MgZnGe2O6 [R3]
functional: DFT (PBEsol)
remark: doubtful
harmonic average of the effective mass of holes over crystal directions: 2.211 m0

W3MoSe8 [Pmm2], at 1.5 GPa
functional: DFT (PBEsol)
harmonic average of the effective mass of holes over crystal directions: 0.793 m0

InGa4As5 [I-4]
functional: revTPSS
harmonic average of the effective mass of holes over crystal directions: 0.067 m0

LiICl$_2$ [R-3m]
functional: DFT-LDA
remark: doubtful
harmonic average of the effective mass of holes over crystal directions: 1.179 m0

ordered PbZr$_{0.5}$Ti$_{0.5}$O$_3$ [P4/mmm]
functional: DFT (PBEsol)
harmonic average of the effective mass of holes over crystal directions: 0.432 m0

SnO$_2$ [Cc]
functional: DFT (PBE)
remark: doubtful
harmonic average of the effective mass of holes over crystal directions: 8.890 m0

In$_2$BN$_3$ [P6$_3$mc]
functional: DFT (r2SCAN)
harmonic average of the effective mass of holes over crystal directions: 0.247 m0

Cs4BiTaCl12 [R-3m]
functional: WC
harmonic average of the effective mass of holes over crystal directions: 2.246 m0

MgI2 [P42/nmc]
functional: r2SCAN+D4
remark: doubtful
harmonic average of the effective mass of holes over crystal directions: 1.750 m0

Ga$_2$S$_2$Te [I4$_1$md]
functional: optB86b-vdW
remark: doubtful
harmonic average of the effective mass of holes over crystal directions: 1.683 m0

ordered LaAl$_{0.5}$Ga$_{0.5}$O$_3$ [R-3], under 5 GPa pressure
functional: DFT (PBEsol)
remark: doubtful
harmonic average of the effective mass of holes over crystal directions: 1.597 m0

Al2PAs [Ima2]
functional: DFT (r2SCAN)
harmonic average of the effective mass of holes over crystal directions: 0.309 m0
isotropic shear modulus μ (Hill approximation): 48.22 GPa
E$_{VRH}$: 121.2 GPa
ω$_{max}$(Γ) of the simulation cell: 417.9 cm-1
total energy with respect to the R3m-ordered phase: -0.734 meV atom⁻¹

HfGeO4 [P-421m]
functional: DFT (PBEsol)
harmonic average of the effective mass of holes over crystal directions: 1.873 m0
isotropic shear modulus μ (Hill approximation): 115.7 GPa
E$_{VRH}$: 296.0 GPa
C$_{11}$: 288.8 GPa
C$_{12}$: 181.4 GPa

HgAgPS$_3$ [Cc]
functional: mBJ
harmonic average of the effective mass of holes over crystal directions: 1.539 m0

BeNaRbF$_4$ [P6$_3$]
functional: DFT (PBEsol)
remark: doubtful
harmonic average of the effective mass of holes over crystal directions: 6.628 m0

BiNbLi$_2$O$_6$ [R3], uniaxial ε_[0001] = +2%, ε$_⊥$ = 0
functional: DFT-LDA
harmonic average of the effective mass of holes over crystal directions: 1.892 m0
elastic strain energy: 1.196 meV atom⁻¹
σ$_{uniaxial}$ (tensile > 0): 2.198 GPa